Calculations on rock-salt TmSb with DFT (LDA) yield a spin polarisation of the electronic states near the Fermi level of -90.57 % and a maximum site-projected spin moment of 1.530 μB.